Calculated properties

With r2SCAN meta-GGA, we obtain for Sc2TiN3 in P-3m1 a near-Fermi-level density of states (DOS, window half-width ≈ 0.2 eV) of 0.225 states/eV per atom.
Calculations on Co4CuSe8 in F-43m with r2SCAN meta-GGA yield a calculated bandgap of 0.00 eV.
With SevenNet-0 (machine-learned potential), we obtain for CsSrH3 in Pm-3m a formation enthalpy of -0.42 eV per atom.
Calculations on Mo₂ReS₄Se₂ in Cm (-1.5% biaxial strain in the (001) plane) with rev-vdW-DF2 yield an E_strain of 3.264 meV per atom and a ⟨σ∥⟩ (tension positive) of -1.862 GPa.
Calculations on Er₃GaO in Pm3̄m with MACE-MPA-0 (machine-learned potential) yield an atomic volume of 20.4 A^3/atom.
With DFT (PBEsol), we obtain for ordered Hf₀.₈Zr₀.₂Mn in P4/mmm (spins alternating (110) planes) a maximum atom-resolved spin moment of 0.001 μ_B.
Calculations on Ti₃FeTe₆ in R3̄ with HSE06 hybrid DFT yield a near-Fermi-level density of states (DOS, window half-width ≈ 0.2 eV) of 0.488 states/eV per atom.
Calculations on Pt4S in P-421c with r2SCAN meta-GGA yield a density ρ of 17.63 g/cm³, an average distance from each atom to its closest neighbor of 2.335 Å, an a-axis lattice constant of 5.196 Å, a lattice constant c of 5.669 Å and an average S-site bond length (8 nearest neighbors) of 2.467 Å.
With HSE06 hybrid DFT, we obtain for Ni₅CuIn₂ in R3̄m a near-Fermi-level density of states (DOS, window half-width ≈ 0.2 eV) of 0.441 states/eV per atom.
With DFT (PBEsol), we obtain for MnPd2Co in I4/mmm an atomic volume of 13.3 A^3/atom.
Calculations on ordered In₀.₄Al₀.₆P₀.₈Sb₀.₂ in Cm with PET-MAD-S 1.6 (machine-learned potential) yield a compression modulus of 67 GPa.
Calculations on Ta5Pb in Cmmm with HSE06 hybrid DFT yield a minimum optical phonon frequency ω_min at the Γ point (imaginary modes negative) of 65.76 cm-1.
Calculations on Lu3Ga2Al2N7 in R3m with HSE06 hybrid DFT yield a formation enthalpy of -1.04 eV per atom.
With AM05, we obtain for NiPdCu4Zn6 in I4/mmm a calculated bandgap of 0.00 eV.
Calculations on V₃Co₄Ge₂Si₂ in Immm with DFT (PBEsol) yield a formation enthalpy of -0.43 eV per atom.
With HSE06 hybrid DFT, we obtain for HfTa₂WO₁₀ in P4 (at 10 GPa) an atomic volume of 12.3 A^3/atom.
Calculations on C₂₀H₁₄N₂ in P1̄ (at 1 GPa) with r2SCAN+D3(BJ)-ATM yield a me* of 2.61 m_0.
Calculations on NaLiSnTeO₆ in R3 with r2SCAN meta-GGA yield a me* of 0.44 m_0.
With r2SCAN meta-GGA, we obtain for Ru₇PtNi₂ in P3m1 a near-Fermi-level density of states (DOS, window half-width ≈ 0.2 eV) of 1.018 states/eV per atom.
With r2SCAN meta-GGA, we obtain for TiV₂Cu in P4mm (on the lattice of TiNb2Cu) an average distance from each atom to its closest neighbor of 2.712 Å and an average V-site bond length (14 nearest neighbors) of 2.926 Å.
Calculations on ZrTaNb₆ in Amm2 (+2.4% shear strain between [001] and [010]) with AM05 yield a near-Fermi-level density of states (DOS, window half-width ≈ 0.2 eV) of 1.526 states/eV per atom.
With DFT-LDA, we obtain for Ba₂CuPd₃Zn₄ in C222 (remark: doubtful: it includes the strain energy of another functional's geometry) a formation enthalpy of -0.33 eV per atom.
With PET-OMat-S (machine-learned potential), we obtain for Rh₇Zn in Fm3̄m (remark: without LO-TO splitting) a highest phonon wavenumber at q = 0 (without LO–TO splitting) of 248 cm-1.
With vdW-DF-cx, we obtain for PtCoCu2Al6 in P3m1 a near-Fermi-level density of states (DOS, window half-width ≈ 0.2 eV) of 0.234 states/eV per atom.